Within rev-vdW-DF2, the band of the Si-H stretch of SiH bonded to Si (one mode per cell) at the reacting site after the step SiH2CH3* → SiH* + CH4(g) (at two bonded surface atoms (Si-SiH2CH3 and Si-H)) on H-terminated Si(110) (apart from the reaction site) (supercell cross-section 1.3 nm²) (remark: the product may have lower forms) is found to have a mean length of the stretching bonds of 1.539 Å.
the transition state of the gas-phase reaction Hf(MeCp)2(CH3)2 + SiH3OH → Hf(OSiH3)(MeCp)2(CH3) + CH4 (singlet path; second reactant: a molecular model of a lone silanol, in its smallest model; surface modeled: silica) was studied in ωB97X-D3(BJ), where its H-C distance (forming bond) equals 1.58 Å and its H-C Mayer bond order (forming bond) equals 0.25.
Within TASK, a Si dangling bond (backed by three Si, a centre of the Pb family) near the interface of SiO2 on (110)-oriented Si (structure model 2) (located in Si, interface 1 at a distance of 1.2 Å) (remark: one site in one model; one charge is only metastable; the same calculation in HSE06 failed its lab check) is found to have a transition level above valence band of Si (+1/0) of -0.16 eV.
Within r2SCAN+rVV10, indium and niobium co-doped tetragonal-phase HfO2 (P42/nmc), at 12.5% and 12.5% of cation sites, respectively (stress-free, Hf24In4Nb4O64 SQS supercell, one configuration) (remark: not checked against measurements; the tetragonal cell is distorted, and is tetragonal only on average) is found to have a Hill bulk modulus of 182 GPa and a Hill shear modulus of 52 GPa.
Within r2SCAN meta-GGA, an Os_Si center in α-quartz SiO2 in P3221, trigonal (N↑ − N↓ equivalent to 2 μB at q = 0 and 3 μB at q = -1, higher-lying local minimum at q = 0) (remark: such barriers missed their lab check, and real ones can be far lower) is found to have a classical capture barrier from the configuration-coordinate curves (electron capture at charge 0) of 0.33 eV, a Marcus capture barrier (electron capture at charge 0) of 0.36 eV and a Marcus capture barrier (hole capture at charge -1) of 1.08 eV.
Within r2SCAN+rVV10, the reaction Si-O + H2 → Si-H + H-O of one molecule with one Si-O bond in organosilicate glass (SiCOH) with one methyl group to three Si (modelled as Si30C10O55H30) (at one 1.63 Å bond picked for a low transition state, with the attacked Si bonded to 4 O, and the leaving O to 2 Si at an angle of 126° to the bond) (remark: this method missed its lab check on reaction energies; the glass is a bond-switching model) is found to have a reaction energy (from the free gas and the empty glass, negative if favourable) of 0.96 eV.
the aqueous cleavage of the Si-N bond of Si(NH2)3-N(SiH3)2 (a cluster model of silicon nitride) by water (helped by NH4⁺) (3 added explicit waters, c(etchant) = 1 mol/L, along the associative path) was studied in ωB97M-V/SMD//B3LYP-D4 (remark: this method missed its lab check), where its Gibbs energy of the reactant complex relative to the separated reactants (25 °C) equals 19.5 kJ/mol, its Gibbs energy of the first transition state relative to the separated reactants (Si-O forms and H transfer, 25 °C) equals 44.6 kJ/mol, its Gibbs energy of the first intermediate relative to the separated reactants (adduct, 25 °C) equals -1.2 kJ/mol, its Gibbs energy of the second transition state relative to the separated reactants (H transfer, 25 °C) equals 7.2 kJ/mol, its Gibbs energy of the second intermediate relative to the separated reactants (adduct, 25 °C) equals -26.6 kJ/mol and its Gibbs energy of the third transition state relative to the separated reactants (Si-O forms, 25 °C) equals 17.8 kJ/mol.
Cu on Ta's site in amorphous Cu50Ta50 (mean over sites) was studied in PBEsol on r2SCAN geometries (remark: not checked against measurements; a learned potential made the glass; only 2 sites gave a value), where its substitution energy (against bulk Cu and bulk Ta) equals 0.47 eV.
the reaction Si2H6* → SiH3SiH2* + H* on Si-terminated PtSi(011) (axes b < a < c) was studied in harmonic transition-state theory on rev-vdW-DF2 (remark: this method missed its lab check on barriers), where its log10 of the forward rate constant in s⁻¹ (200 °C) equals 9.8, its log10 of the forward rate constant in s⁻¹ (300 °C) equals 10.1, its log10 of the forward rate constant in s⁻¹ (400 °C) equals 10.4, its log10 of the backward rate constant in s⁻¹ (300 °C, per site at unit coverages) equals -0.9 and its log10 of the reaction probability per collision from the gas (300 °C) equals -2.0.
Within PBEsol ΔSCF on HSE06 geometries, a Si atom (bonded to 1 O at 1.67 Å and 3 Si at 2.32 to 2.44 Å; 1.8 Å into the Si0.75Ge0.25 from the interface) in a stack of SiO2 on relaxed Si0.75Ge0.25(001) (remark: atoms' shifts narrowly missed their lab check; one small model of the interface; the alloy is an ordered stand-in; the frozen core made Si's shifts 12% too large in test molecules) is found to have a core-level Si 2p binding-energy shift (relative to the mean line inside the Si0.75Ge0.25) of 0.79 eV, an initial-state part of the Si 2p shift (relative to the mean line inside the Si0.75Ge0.25) of 0.46 eV and a final-state (screening) part of the Si 2p shift (relative to the mean line inside the Si0.75Ge0.25) of 0.33 eV.
Within PBE0-D3(BJ)//ωB97X-D3(BJ), the silylation channel of the gas-phase Si(CH3)4 + SiH4 reaction leading to CH3Si(CH3)2SiH3 + CH4 (remark: not checked against measurements) is found to have an activation enthalpy at 298 K (from separated reactants, singlet path) of 299.2 kJ/mol.
Within harmonic transition-state theory on RPBE//rev-vdW-DF2, the bond scission of adsorbed MoO(OH) that gives MoO2* and H* on molybdenum (110) is found to have a log10 of the forward rate constant in s⁻¹ (200 °C) of 7.6, a log10 of the forward rate constant in s⁻¹ (300 °C) of 8.5, a log10 of the forward rate constant in s⁻¹ (400 °C) of 9.2 and a log10 of the backward rate constant in s⁻¹ (300 °C, per site at unit coverages) of 1.2.
Within RPBE ΔSCF on r2SCAN+rVV10 geometries, a surface Ru atom (bonded to H, 6 Al and 4 Ru, and to 2 C of the adsorbate; 0.2 Å above the adsorbate-free surface's top heavy atom) beside intact adsorbed acetylacetone (enol) on bare RuAl(110) surface (at a coverage of 1.00/nm²) (remark: its lab check passed, but had no case like this) is found to have a core-level Ru 3d5/2 binding-energy shift (relative to the substrate's own line) of 0.23 eV.
Within HSE06 ΔSCF on r2SCAN geometries, an O atom (neighbours Ga at 1.92 Å (which has 4 O), Ga at 1.99 Å (5 O), Ga at 2.02 Å (5 O); 2.51 Å from the defect) at interstitial H (charge -1; as H on metal; nearest metals Ga at 1.7 Å, Ga at 1.8 Å, Ga at 2.6 Å, Ga at 3.2 Å and Ga at 3.4 Å) in Ga2O3 in the amorphous phase (remark: not checked against measurements; a learned potential made the glass; usually not the lowest form at this charge; without the cell's charged background, about 0.2 eV higher per unit of positive charge) is found to have a core-level O 1s binding-energy shift (relative to its element's mean in the defect-free film) of -1.44 eV.
Within CCSD(T)//ωB97X-D3(BJ), I atom loss from gaseous CCl2I to form CCl2 (remark: not checked against measurements) is found to have a bond dissociation energy at 0 K of 1.53 eV.
Within DD-RSH-CAM, an Au_Si center in 3C-SiC in F-43m, cubic is found to have a distance from the Au atom to its nearest neighbour, C (charge -1) of 2.11 Å, a displacement of the Au atom from the lattice site (charge -1) of 0.06 Å, a distance from the Au atom to its nearest neighbour, C (charge -2) of 2.14 Å and a displacement of the Au atom from the lattice site (charge -2) of 0.01 Å.